Relaxed structures from a DFT study of the reaction MoO2Br2* → MoO2Br* + Br* on Si-terminated Mo3Si(110) precovered with 5.9 I per nm²

They can include metastable forms and reference structures, such as a clean host or a free molecule. Learned potentials proposed many of the starting structures, and made any amorphous part.

A slab (I8Mo48Si24), relaxed in rev-vdW-DF2 with the first 32 atoms held:
80
Lattice="11.9807 0 0 -3.9936 11.2955 0 0 0 22.5" pbc="T T F"
Si 5.99 0 6
Si 9.984 1.412 6
Si 1.997 2.824 6
Si 5.99 4.236 6
Si -1.997 5.648 6
Si 1.997 7.06 6
Si 5.99 8.472 6
Si -1.997 9.884 6
Mo 0.499 0.706 6.865
Mo 3.494 0.706 6.865
Mo -0.499 3.53 6.865
Mo 8.486 3.53 6.865
Mo 4.493 6.354 6.865
Mo 7.488 6.354 6.865
Mo 0.499 9.178 6.865
Mo 3.494 9.178 6.865
Mo 7.987 0.706 7.729
Mo 5.99 2.118 7.729
Mo 3.994 3.53 7.729
Mo 1.997 4.942 7.729
Mo 0 6.354 7.729
Mo -1.997 7.766 7.729
Mo 7.987 9.178 7.729
Mo 5.99 10.589 7.729
Mo 1.498 2.118 8.594
Mo 10.483 2.118 8.594
Mo 6.489 4.942 8.594
Mo 9.485 4.942 8.594
Mo 2.496 7.766 8.594
Mo 5.491 7.766 8.594
Mo -1.498 10.589 8.594
Mo 1.498 10.589 8.594
Si 3.992 1.414 9.431
Si -0.009 4.221 9.444
Si 3.989 5.652 9.426
Si 7.991 7.055 9.426
Si 0.009 8.487 9.444
Si -3.991 11.293 9.432
Si 7.988 2.814 9.455
Si 3.993 9.894 9.454
Mo 5.443 3.441 10.302
Mo 2.519 3.629 10.317
Mo 1.39 6.289 10.311
Mo -1.39 6.419 10.311
Mo -2.519 9.078 10.317
Mo 6.538 9.267 10.301
Mo 9.436 0.654 10.352
Mo 6.538 0.758 10.352
Mo 1.998 0.707 11.089
Mo 8.004 4.949 11.101
Mo 5.99 6.354 11.13
Mo 3.977 7.758 11.101
Mo -0.015 2.108 11.165
Mo 9.999 3.534 11.166
Mo 1.982 9.174 11.165
Mo 0.016 10.601 11.166
Mo 3.562 5.07 12.026
Mo 8.418 7.638 12.027
Mo 4.411 1.972 12.058
Mo 7.589 2.244 12.099
Mo 4.392 10.463 12.099
Mo 7.569 10.735 12.058
Mo 0.397 4.789 12.252
Mo -0.397 7.919 12.251
Si 1.989 2.837 12.676
Si 5.926 4.238 12.666
Si -1.97 5.733 12.66
Si 1.969 6.974 12.661
Si 6.055 8.472 12.667
Si -1.99 9.87 12.676
Si 6.047 0.057 12.879
Si 9.928 1.355 12.879
I 3.369 2.206 14.765
I 7.229 3.502 14.757
I 4.75 9.206 14.758
I -3.37 10.5 14.765
I 0.319 4.649 14.992
I -0.314 8.063 14.99
I 10.138 1.651 15.468
I 1.844 11.06 15.47
